* an extra Ru atom in amorphous Si4O5N2, Fermi level at mid-gap: PBEsol on r2SCAN geometries (remark: not checked against measurements; a learned potential made the glass) stable charge state q 0.00 e
* ruthenium interstitial in amorphous InGaZnO4, EF halfway between the valence and conduction band edges: DFT-r2SCAN (remark: not checked against measurements; a learned potential made the glass; the cell was lower at charge +3, which isn't counted) stable charge state q 4 e
* single Ru interstitial in H-free a-SiOC containing 9% C, EF halfway between the valence and conduction band edges: PBEsol on r2SCAN geometries (remark: not checked against measurements; the glass is a bond-switching model) stable charge state q 0.00 e
* an extra Ni atom in organosilicate glass (SiCOH) with two methyl groups to three Si, Fermi level at mid-gap: HSE06 on r2SCAN geometries (remark: not checked against measurements; the glass is a bond-switching model; a higher charge may be more stable) stable charge state q 1 e
* Li atom inserted into amorphous SiOCN containing 11% H, EF halfway between the valence and conduction band edges: r2SCAN+rVV10 on r2SCAN geometries (remark: not checked against measurements; the glass is a bond-switching model) stable charge state q 1 e
* beryllium interstitial in amorphous Si3N4, EF halfway between the valence and conduction band edges: r2SCAN+rVV10 on r2SCAN geometries (remark: not checked against measurements; a learned potential made the glass; no lower charge was tried; the guest binds to a flaw of the glass in some cells) stable charge state q 0.00 e
* an extra Bi atom in amorphous SiO2, Fermi level at mid-gap: HSE06 on r2SCAN geometries (remark: not checked against measurements; a learned potential made the glass) stable charge state q 1 e
* lanthanum interstitial in amorphous AlN, EF halfway between the valence and conduction band edges: DFT-r2SCAN (remark: not checked against measurements; a learned potential made the glass) stable charge state q 1 e
* an extra Mg atom in organosilicate glass (SiCOH) with one methyl group to each Si, Fermi level at mid-gap: r2SCAN+rVV10 on r2SCAN geometries (remark: not checked against measurements; the glass is a bond-switching model) stable charge state q 2 e
* an extra Ga atom in amorphous silicon oxycarbide with 9% C and no H, Fermi level at mid-gap: HSE06 on r2SCAN geometries (remark: not checked against measurements; the glass is a bond-switching model) stable charge state q 1 e
* extra Al atom in organosilicate glass (SiCOH) with one methyl group to three Si, EF halfway between the valence and conduction band edges: r2SCAN+rVV10 on r2SCAN geometries (remark: not checked against measurements; the glass is a bond-switching model) stable charge state q 1 e
* interstitial Cd in a-SiCN:H with 39 at.% H, EF halfway between the valence and conduction band edges: HSE06 on r2SCAN geometries (remark: not checked against measurements; the glass is a bond-switching model; no lower charge was tried) stable charge state q 0.00 e
* nickel interstitial in amorphous Si3N4, EF halfway between the valence and conduction band edges: HSE06 on r2SCAN geometries (remark: not checked against measurements; a learned potential made the glass; the guest binds to a flaw of the glass in some cells) stable charge state q 1 e
* a-SiOₓ with x = 1.5 and one extra Na atom, EF halfway between the valence and conduction band edges: PBEsol on r2SCAN geometries (remark: not checked against measurements; the glass is a bond-switching model) stable charge state q 1 e
* Ge in Fd-3m, Ge_i at the 90° Shockley partial, Burgers vector 1/6⟨112⟩, line along ⟨110⟩, glide plane (111), core structure: glide set, with the double-period reconstruction, one defect per 16.1 Å of line: HSE06 on r2SCAN geometries (remark: not checked against measurements; an electronic state is unsure) equilibrium charge state q at the dislocation core for EF = E_VBM + Eg/2 0.00 e, most stable charge state in the bulk with the Fermi level at mid-gap 0.00 e, (0/-1) transition level above the bulk valence band maximum for the defect at the dislocation core 0.44 eV, (-1/-2) transition level above the bulk valence band maximum for the defect at the dislocation core 0.55 eV, charge transition level ε(+2/0) in the bulk, relative to the VBM 0.34 eV
* lanthanum interstitial in amorphous La2O3, EF halfway between the valence and conduction band edges: PBEsol on r2SCAN geometries (remark: not checked against measurements; a learned potential made the glass; this method may prefer other sites) stable charge state q 3 e
* an extra Na atom in fluorosilicate glass (SiOF) with 7% F, Fermi level at mid-gap: PBEsol on r2SCAN geometries (remark: not checked against measurements; the glass is a bond-switching model) stable charge state q 1 e
* an extra Co atom in amorphous CaMgSi2O6, Fermi level at mid-gap: DFT-r2SCAN (remark: not checked against measurements; a learned potential made the glass) stable charge state q 2 e
* aluminum interstitial in amorphous Si4O5N2, EF halfway between the valence and conduction band edges: DFT-r2SCAN (remark: not checked against measurements; a learned potential made the glass) stable charge state q 1 e
* copper interstitial in amorphous TiO2, EF halfway between the valence and conduction band edges: PBEsol on r2SCAN geometries (remark: not checked against measurements; a learned potential made the glass) stable charge state q 2 e
* extra Ru atom in organosilicate glass (SiCOH) with one methyl group to three Si, EF halfway between the valence and conduction band edges: PBEsol on r2SCAN geometries (remark: not checked against measurements; the glass is a bond-switching model; this method may prefer other sites) stable charge state q 0.00 e
* interstitial Na atom in porous organosilicate glass (SiCOH) with two methyls per three Si atoms, EF halfway between the valence and conduction band edges: DD-PBE0 on r2SCAN geometries (remark: not checked against measurements; the glass is a bond-switching model) stable charge state q 1 e
* extra Na atom in amorphous sp²-bonded BN, EF halfway between the valence and conduction band edges: PBEsol on r2SCAN geometries (remark: not checked against measurements; the glass is a bond-switching model) stable charge state q 1 e
* SiC in P63mc, substitutional Cu on the Si site at the Si-core 30° Shockley partial in the basal plane, 4H polytype, Burgers vector 1/3⟨1-100⟩, line along ⟨11-20⟩, glide plane (0001), core structure: glide set, with its core atoms paired along the line, one defect per 12.3 Å of line: HSE06 on r2SCAN geometries (remark: not checked against measurements) equilibrium charge state q at the dislocation core for EF = E_VBM + Eg/2 0.00 e, most stable charge state in the bulk with the Fermi level at mid-gap -1 e, (+1/0) transition level above the bulk valence band maximum for the defect at the dislocation core 0.76 eV, (0/-1) transition level above the bulk valence band maximum for the defect at the dislocation core 1.71 eV, (-1/-2) transition level above the bulk valence band maximum for the defect at the dislocation core 2.92 eV, charge transition level ε(+1/0) in the bulk, relative to the VBM 0.05 eV